RbKAgSeCl in Cmc2_1 was studied in r2SCAN, where its electronic permittivity by r2SCAN equals 4.49.

Al2CS in P-3m1 was studied in r2SCAN, where its density equals 2.56 g/cm³ and its cohesive energy equals 5.16 eV/atom.